DFT results

crystal  symmetry  method  density ρ [g/cm3]  mean nearest-neighbour distance [Å]  lattice constant a [Å]  lattice parameter b [Å]  unit cell dimension c [Å]  mean Sn-site bond distance (CN = 4) [Å]
ordered Sn<sub>0.125</sub>Si<sub>0.875</sub>  Pmm2  GGA-PBEsol  3.037  2.378  3.932  7.880  5.565  2.550